ZrSiC$_{2}$ (space group P3m1, No. 156), at 10 GPa | DFT-HSE06 | calculated smallest direct gap 1.334 eV
ZrSn$_{3}$S$_{5}$Se$_{3}$ (space group R3m, No. 160) | DFT-r2SCAN | calculated smallest direct gap 0.563 eV
HfSnGe2O8 (space group P2/m) | HLE16 | calculated smallest direct gap 1.807 eV
BaSrAgBi (space group F$\bar{4}$3m, No. 216), +3% (111) biaxial strain | GW (G0W0 from r²SCAN) | calculated smallest direct gap 0.696 eV
ordered Sr$_{2}$Si$_{0.5}$Ge$_{0.5}$O$_{4}$ (space group F222, No. 22), shear strain of +0.75% between the [100] and [001] directions | DFT (LDA) | calculated smallest direct gap 3.627 eV
CaCu$_{2}$SiS$_{4}$ (space group I$\bar{4}$2m, No. 121) | QSGW | calculated smallest direct gap 3.757 eV
ordered In$_{0.5}$Al$_{0.25}$Ga$_{0.25}$As$_{0.5}$Sb$_{0.5}$ (space group Pm, No. 6) | DFT-r2SCAN | calculated smallest direct gap 0.268 eV
B$_{2}$PAs (space group P$\bar{4}$m2, No. 115), +1.5% (100) biaxial strain | DFT-PBEsol | calculated smallest direct gap 1.084 eV
Ba2CN2BrI (space group Cm) | DFT-r2SCAN | calculated smallest direct gap 4.429 eV
ordered Mg$_{0.5}$Cd$_{0.5}$S$_{0.5}$Se$_{0.5}$ (space group P3m1, No. 156) | DFT-HSE06 | calculated smallest direct gap 2.226 eV
ordered Mg$_{0.4}$Zn$_{0.6}$S (space group R3m, No. 160), shear strain of +1.12% between the [1$\bar{1}$00] and [11$\bar{2}$0] directions | DFT-HSE06 | calculated smallest direct gap 3.482 eV | energy relative to the unstrained cell 0.230 meV/atom | shear stress 0.312 GPa
pyrite-type GeN2 (space group Pa-3), at 10 GPa | DD-r²SCANH | calculated smallest direct gap 5.125 eV